{"compound": "Y3Ru2Ni(1 0 1) slab", "space_group": "P4/mmm, No. 123", "system": "9.6 Å slab", "method": "vdW-DF2", "vacuum work function [eV]": 2.9}
{"compound": "BaRhPt2Ga4", "space_group": "R-3m, No. 166", "system": "Cu-for-Rh substitution, 1 of 4 replaced", "method": "r²SCAN+SOC", "substitution energy E_sub [eV]": 1.1}